First-principles data

We ran HSE06 + spin-orbit coupling on electrons in K3ScV2O8 [P-3m1] and found that its thermoelectric power (TEP) at 600 K with doping of 1e+18 per cubic centimetre is -703 uV/K, its thermoelectric power (TEP) at 600 K with doping of 1e+19 per cubic centimetre is -505 uV/K, its thermoelectric power (TEP) at 600 K with doping of 1e+20 per cubic centimetre is -309 uV/K and its thermoelectric power (TEP) at 600 K with doping of 1e+21 per cubic centimetre is -132 uV/K. We ran r2SCAN+rVV10 on patrónite (vanadium tetrasulfide) (T = 600 K) and found that its median speed of heat-carrying phonons along the highest-κ direction is 3.6 km/s and its median heat-carrier lifetime in the most thermally conductive direction is 4.5 ps. When LaV3O9 [P21/m] is calculated with r2SCAN, the centre of the most intense infrared absorption band is 616 cm⁻¹, the intensity of the strongest IR band is 2284 km/mol, the summed IR intensity ΣI_IR is 12988 km/mol and the highest longitudinal-optic (LO) polar mode frequency is 1033 cm⁻¹. We ran r2SCAN+U on MnO12P3V2 [C2/c] (remark: has imaginary modes; may be too low, without LO-TO splitting) and found that its phonon cut-off frequency ν_max is 1073 cm⁻¹. We ran r2SCAN on SrHgO2 [R-3m] and found that its formation energy relative to the convex hull is 0.0 meV atom⁻¹, its atomization energy per atom is 3.84 eV/atom, its calculated density is 6.58 g/cm3 and its formation energy E_f calculated with spin–orbit coupling (SOC) is -1.864 eV/atom. When Li(H2SeO3)(HSeO3) [Pc] is calculated with r2SCAN, the centre of the most intense infrared absorption band is 2581 cm⁻¹, the intensity of the strongest IR band is 5463 km/mol, the summed IR intensity ΣI_IR is 15385 km/mol and the highest longitudinal-optic (LO) polar mode frequency is 3276 cm⁻¹. We ran r2SCAN+U on weberite-type Ag2CrF7Ni and found that its phonon cut-off frequency ν_max is 629 cm⁻¹, its highest zone-centre LO frequency is 602 cm⁻¹, its phonon band center is 253 cm⁻¹, its Debye temperature from the mean lattice vibrational frequency is 485 K, its largest gap in the phonon spectrum is 0 cm⁻¹ and its zero-point energy correction is 47.0 meV atom⁻¹. When BaF4H2O2Te [Pmn2_1] is calculated with r2SCAN, the highest electromechanical coupling k² in the thickness-shear mode is 4.1 %, the maximum effective transverse piezoelectric coefficient e_31,f is 0.41 C/m2 and the energy-harvesting figure of merit FOM_max is 2.7 GPa. We ran r2SCAN+U on MgMnV(PO4)2F2 [P-1] and found that its Mg-projected ⟨ω_ph⟩ is 342 cm⁻¹, its Mn-projected ⟨ω_ph⟩ is 207 cm⁻¹, its V-projected ⟨ω_ph⟩ is 324 cm⁻¹, its P-projected ⟨ω_ph⟩ is 634 cm⁻¹, its O-projected ⟨ω_ph⟩ is 506 cm⁻¹ and its F-projected ⟨ω_ph⟩ is 311 cm⁻¹. We ran r2SCAN on As4BeCdGe2 [I-4] and found that its phonon cut-off frequency ν_max is 473 cm⁻¹, its highest zone-centre LO frequency is 473 cm⁻¹, its phonon band center is 203 cm⁻¹, its Debye temperature from the mean lattice vibrational frequency is 390 K, its largest gap in the phonon spectrum is 159 cm⁻¹ and its zero-point energy correction is 37.8 meV atom⁻¹. When MnO24P6Zr4 [R-3] is calculated with r2SCAN+U, the root-mean-square displacement of Mn along one axis at 298 K is 0.113 Å, the root-mean-square displacement of Zr along one axis at 298 K is 0.070 Å, the root-mean-square displacement of P along one axis at 298 K is 0.075 Å and the root-mean-square displacement of O along one axis at 298 K is 0.110 Å. When DyIn4Pt4 [P6_3/mmc] is calculated with r2SCAN, the highest phonon energy ħω_max is 23 meV.